* bare Ru(0001) slab, reaction MoO2(acac)2 → MoO(acac)2* + O* (MoO2(acac)2 = bis(acetylacetonato)dioxomolybdenum), 1.57 nm² periodic slab model: optB88-vdW//r2SCAN+rVV10 (remark: r2SCAN+rVV10 missed its lab check on barriers; an unconfirmed saddle) transition-state energy referenced to the reactants at infinite separation -2.97 eV
* amorphous MoO<sub>3</sub> with 4.1 OH/nm² (model of the native oxide on Mo), reaction [C2H5O]* + Ru(tmm)(CO)3 → [C2H5O]Ru(tmm)(CO)2* + CO (Ru(tmm)(CO)3 = tricarbonyl(trimethylenemethane)ruthenium) at a full inhibitor layer of ethanol (bound by EtOH + OH* → C2H5O* + H2O; 3.4 per nm²), less one molecule per cell,, in-plane cell area 1.46 nm², pressure of the gas 10 Pa: transition-state theory on r2SCAN+rVV10 (remark: not checked against measurements; from a constrained structure, not a true saddle; one patch of a glass that a learned potential made; with estimated vibrations) log10 of the site-normalised net rate (s⁻¹) at 150 °C, parallel reactions not considered -15.4, log10 of the site-normalised net rate (s⁻¹) at 250 °C, parallel reactions not considered -12.5, log10 of the site-normalised net rate (s⁻¹) at 350 °C, parallel reactions not considered -10.5